At the harmonic transition-state theory on RPBE//rev-vdW-DF2 level, the dissociation step *CCHCO → *CHC + *CO on the (0001) facet of Ru shows a base-10 logarithm of the forward reaction rate constant in s⁻¹ at 200 °C of 5.0, a base-10 logarithm of the forward reaction rate constant in s⁻¹ at 300 °C of 6.6, a base-10 logarithm of the forward reaction rate constant in s⁻¹ at 400 °C of 7.7 and a log10 of the reverse rate constant in s⁻¹ at 300 °C, per site at unit coverages of -2.4.
At the HSE06 + a hydrogenic model with r2SCAN's band mass level, a Pᵢ center in rhombohedral Sb₂Te₃ (No. 166) (remark: an unsure finite-size correction; a lower state may be missing; spin-orbit coupling matters here, and is left out; this method missed its lab check) shows a trap level E_t − E_v (0/-) of 0.00 eV and a trap depth E_c − E_t (0/-) of 0.43 eV.
At the r2SCAN + a Boltzmann size-effect model level, Rh2Si (Pnma) ((011) top surface, current in that plane and perpendicular to [100], single crystal with fully diffuse surfaces) (remark: not checked against measurements; its bulk resistivity comes from a calculation that missed its lab check) shows an electrical resistivity at T = 295 K for a square cross-section interconnect line with 5 nm width of 71.0 uOhm cm, an electrical resistivity at T = 295 K for a square cross-section interconnect line with 10 nm width of 58.6 uOhm cm and an electrical resistivity at T = 295 K for a square cross-section interconnect line with 20 nm width of 52.6 uOhm cm.
According to optB88-vdW//r2SCAN+rVV10, the reaction MoOCl4 → MoOCl3* + Cl* at a full inhibitor layer of trimethoxy(propyl)silane (bound by Si(nPr)(OMe)3 → SiC5H13O2* + CH2O* + ½ H2; 2.0 per nm²), less one molecule per cell, on bare W(110) surface (1.48 nm² of surface per supercell) (remark: not checked against measurements; an unconfirmed saddle; other bonds change too; the reference layer relaxed to a lower form) has a transition-state energy relative to the separated reactants of -5.76 eV and an E_a from the adsorbed state of 0.13 eV.
At the rev-vdW-DF2//r2SCAN+rVV10 level, the reaction Al* + 3 F* + 2 HCl(g) → Al vacancy + AlFCl2(g) + 2 HF(g) at a top Al atom (originally bonded to 3 O and 3 F) on F-terminated α-Al₂O₃(0001) (15.3 F/nm²) (periodic surface cell, 1.37 nm² in area) (remark: r2SCAN+rVV10 missed its lab check on which materials etch) shows an energy of the overall reaction per atom removed of 4.48 eV.
According to CCSD(T)//ωB97X-D3(BJ), the gas-phase dissociative electron attachment e⁻ + SiPh → Si⁻ + Ph (remark: not checked against measurements) has a thermochemical onset at 0 K of 2.13 eV.
According to r2SCAN+rVV10, HfCl4 adsorbed on a full inhibitor layer of butylamine (bound by BuNH2 → C4H11N*; 1.7 per nm²), less one molecule per cell, on amorphous Si₃N₄ surface with 4.3 NH₂ nm⁻² and 4.3 NH nm⁻² (1.16 nm² of surface per supercell) (remark: not checked against measurements; one patch of a glass that a learned potential made; the slab has a lower form) has a molecular adsorption energy (negative if bound) of -2.71 eV.
According to DFT (r2SCAN), La/Ta co-doped orthorhombic Pbcn HfO₂ with 3.12% La and 3.12% Ta on the cation sites (relaxed lattice parameters and positions (zero stress), one Hf₃₀LaTaO₆₄ SQS, no configurational averaging) (remark: not checked against measurements) has an energy difference from the polar Pca2_1 phase, E − E(Pca2_1) of 10.5 meV per formula unit.
According to DFT (r2SCAN), densified a-SiO₂ with one extra Mg atom (defect charge +1, E_F at mid-gap, mean over cells (lowest-energy site in each)) (remark: not checked against measurements; the glass is a bond-switching model; charge or spin leaves the guest in some cells) has an E_sol (ref. bulk Mg) of 0.53 eV and a solution energy relative to a free magnesium atom of -1.18 eV.
According to LAK ΔSCF on r2SCAN geometries, the mean line of the regular Ti atoms inside the electrode in a stack of TiN(001)/m-ZrO₂(010)/TiN(001) stack (remark: one small model of the interface; the stack has a lower, rebuilt form) has a Ti 2p3/2 BE (vs. E_F, calibrated to one measured line) of 454.99 eV.
At the r2SCAN+rVV10 level, a pseudomorphic Nb film on Rh(110) shows a biaxial misfit strain relative to fcc (110) at equal atomic volume (tensile positive) of -8.7 %.
According to CCSD(T)//ωB97X-D3(BJ), the gas-phase dissociative ionization e⁻ + OCH2CF3 → CF3 + HCHO⁺ + 2 e⁻ (parent molecule: 2,2,2-trifluoroethoxyl radical) (remark: not checked against measurements) has a thermochemical onset at 0 K of 11.62 eV.
At the r2SCAN+rVV10 level, Hf₀.₅Zr₀.₅O₂, tetragonal, S.G. P42/nmc, cation sites 3.12% In and 3.12% Ta (relaxed lattice parameters and positions (zero stress), one Hf₁₅Zr₁₅InTaO₆₄ SQS, no configurational averaging) (remark: the cell is held, and may deform if free) shows an effective polar phonon frequency ω_eff of 159 cm⁻¹.
At the scalar-relativistic CCSD(T) level, the isolated neutral Ga–Ga diatomic system (most stable electronic state found, E = 0 for the dissociated atoms) (remark: not checked against measurements) shows a potential energy of interaction with the atoms 0.7 Å apart of 484.8 eV, a potential energy of interaction with the atoms 0.8 Å apart of 292.5 eV, a potential energy of interaction with the atoms 0.9 Å apart of 171.8 eV, a potential energy of interaction with the atoms 1 Å apart of 102.2 eV, a potential energy of interaction with the atoms 1.1 Å apart of 62.62 eV and a potential energy of interaction with the atoms 1.2 Å apart of 39.35 eV.
At the r2SCAN with spin–orbit coupling + Boltzmann transport with a constant relaxation time level, Nb2GaC MAX phase (P63/mmc) (r2SCAN structure) (remark: the same calculation in r2SCAN missed its lab check on Hall coefficients for a constant mean free path; a component's sign depends on the scattering that is assumed; so anisotropic that a polycrystal's value can lie far from the mean) shows an initial slope dρ_H/dB of the ordinary Hall resistivity for B ∥ a at 295 K (negative if electron-like) of -3.67 ×10⁻¹⁰ m³/C, a low-field ordinary Hall coefficient R_H at 295 K for B ∥ c of 0.078 ×10⁻¹⁰ m³/C and an orientationally averaged weak-field ordinary Hall coefficient at 295 K of -2.42 ×10⁻¹⁰ m³/C.
According to PBEsol on r2SCAN+rVV10 geometries, a free-standing (110) film of 4 cation layers cut from rutile (P42/mnm) TiO2 (2×1 cell, with 1 H2O taken up on each face per 38 Å² cell) (remark: the same calculation in r2SCAN+rVV10 missed its lab check) has a surface energy per unit area (mean of both faces, relative to the crystal and free H2O at 0 K) of 0.17 J m⁻² and an adsorption energy per H₂O relative to the bare film (negative if favorable) of -0.832 eV.